First-principles data

Ni4RhCu4 [I4/mmm]; r²SCAN; 400–700 nm absorption cross section per volume of a sphere in water in the small-particle limit: 17 μm²/μm³; 700–1350 nm absorption cross section per volume of a sphere in water in the small-particle limit: 3.3 μm²/μm³
Y₃Pd₃Cu₂ [No. 63]; r²SCAN; 400–700 nm absorption cross section per volume of a sphere in water in the small-particle limit: 20 μm²/μm³; 700–1350 nm absorption cross section per volume of a sphere in water in the small-particle limit: 5.5 μm²/μm³